[OFR2] Fe₃Ni (Cmmm) (remark: doubtful: it includes the strain energy of another functional's geometry): ΔEf = 0.0 eV atom⁻¹
[rVV10] ordered Hf₀.₅Ti₀.₅Te₂ (C2/m): ΔEf = -0.7 eV atom⁻¹
[BEEF-vdW] BeZn₃TeS₃ (Amm2): ΔEf = -0.8 eV atom⁻¹
[DFT (PBEsol)] ordered MgP₀.₅Sb₁.₅ (Cmc2₁): ΔEf = 0.0 eV atom⁻¹
[MACE-MPA-0 (machine-learned potential)] CsAg₂AuS₂ (C2/c): ΔEf = -0.5 eV atom⁻¹
[optPBE-vdW] ordered In₀.₅Ga₀.₅Se (P4/mmm): ΔEf = -0.4 eV atom⁻¹
[DFT-LDA] CuCoSnTe4 (Imma) (remark: doubtful: it includes the strain energy of another functional's geometry): ΔEf = 0.0 eV atom⁻¹
[DFT (r2SCAN)] Cr₂TiW₂N₅ (P6̄m2), P6̄m2 configuration, 0% heteroatomic pairs (remark: doubtful: it includes the strain energy of another functional's geometry): ΔEf = -0.6 eV atom⁻¹
[SG4] CuSnBi (Fddd) (remark: doubtful: it includes the strain energy of another functional's geometry): ΔEf = 0.0 eV atom⁻¹
[MACE-MPA-0 (machine-learned potential)] SrPbCo₄C₄ (I422): ΔEf = 0.4 eV atom⁻¹
[DFT-LDA] GaBiS₂ (C2/c) (remark: doubtful: it includes the strain energy of another functional's geometry): ΔEf = -0.5 eV atom⁻¹
[PET-OMat-S (machine-learned potential)] ordered Sn₀.₁₂₅Ge₀.₈₇₅ (P4̄m2): ΔEf = 0.0 eV atom⁻¹
[MACE-MPA-0 (machine-learned potential)] Mn₂Nb₂Cr₃Ru (Pmmm): ΔEf = 0.0 eV atom⁻¹
[DFT (PBEsol)] LuScTa₂O₈ (P2): ΔEf = -3.3 eV atom⁻¹
[DFT (PBEsol)] CaNi2Pd2Al6 (Amm2): ΔEf = -0.6 eV atom⁻¹
[PET-OMat-S (machine-learned potential)] CoRh₆Au (P4/mmm) (remark: not the ground state): ΔEf = 0.1 eV atom⁻¹